At the r2SCAN level, ordered Sc₀.₅In₀.₅N (space group No. 129) (biaxial ε_∥ = -0.75%, (001) plane) shows a ΔE vs. the undeformed cell of 1.696 meV/atom and an average in-plane normal stress (+ tensile, − compressive) of -2.758 GPa.

According to BEEF-vdW, Mg₂Ca₂Sr₂AsP₃ (space group No. 8) (under +0.75% shear between [001] and [010]) has a ΔE vs. the undeformed cell of 0.160 meV/atom and a shear stress of 0.266 GPa.

According to PBEsol, AlIn₂ScN₄ (space group No. 160) (biaxial ε_∥ = +1%, (0001) plane) has a ΔE vs. the undeformed cell of 2.939 meV/atom and an average in-plane normal stress (+ tensile, − compressive) of 4.460 GPa.

At the GFN1-xTB (tight binding) level, Si₃Ge₂Sn (space group No. 119) (-1.2% [001] uniaxial strain) shows a ΔE vs. the undeformed cell of 0.737 meV/atom and an axial stress under uniaxial loading (tensile positive) of -0.793 GPa.